Calculated properties

Crystal, Space group, Theory, Result
Al4Fe5Ta, P4/mmm, r2SCAN, nearest-neighbour bond length d(Fe–Al) 2.50 angstrom; nearest-neighbour bond length d(Ta–Fe) 2.61 angstrom
CoIr3, Pmm2, r2SCAN, "color coordinate L* 86; a* (CIELAB colour) 0.00; CIELAB b* (+ yellow, − blue) 1; CIELAB chroma C* 1"
Au6HfMn, C2/m, r2SCAN, magnetisation μ0M 0.37 T; spin polarization of the density of states at the Fermi level -6 %
MoNb8W2, C2/m, r2SCAN, bare conduction-electron plasma energy Ep 6.28 eV; lowest of the three principal unscreened plasma energies 6.14 eV; lowest-energy plasmon 11.54 eV; −ε′/ε″ (633 nm) 0.16; solar absorptance αs (opaque) 32 %; daylight transmission at 10 nm thickness 18 %
CdKNaO2, C2/c, r2SCAN, mean K Bader volume 20.6 Å³; mean Na Bader volume 8.8 Å³; mean Cd Bader volume 18.6 Å³; mean O Bader volume 18.9 Å³
MgNi4P2, R-3m, r2SCAN, "mean ε2 over 800–2500 nm (interband only, no Drude term) 27"
FrEuZnTe3, Cmcm, r2SCAN+rVV10, electric field gradient Vzz at Fr 10.0 ×10²¹ V/m²; ηQ(Fr) 0.52; electric field gradient Vzz at Eu -0.55 ×10²¹ V/m²; ηQ(Eu) 0.18; magnitude of CQ(Eu) 12.0 MHz; highest nuclear quadrupole resonance frequency of europium 3.57 MHz
Ba12Pd7Sr, R-3, r2SCAN, volume 43.8 Å³/atom
InIr2Ti2, P4/mbm, r2SCAN, "absorption cross section per particle volume (C_abs/V) for a small sphere immersed in water, 400 to 700 nm 10 μm²/μm³; absorption cross section per particle volume (C_abs/V) for a small sphere immersed in water, 700 to 1350 nm 4.0 μm²/μm³"
Ba2BiNa3Sb2Sr, Amm2, r2SCAN+rVV10, electric field gradient Vzz at Sb 3.30 ×10²¹ V/m²; ηQ(Sb) 0.99; magnitude of CQ(Sb) 43.3 MHz; highest nuclear quadrupole resonance frequency of antimony 11.5 MHz
CeF8Hg2, I-42m, r2SCAN with spin–orbit coupling, spin splitting of the valence band 39 meV; conduction band spin-splitting energy 15 meV; conduction-band spin-splitting coefficient α 0.06 eV Å
HfNbRu2, Fm-3m, r2SCAN, abs(m_spin) on Ru (SOC) 0.17 μ_B; total spin magnetic moment with spin-orbit coupling 0.28 μB per formula unit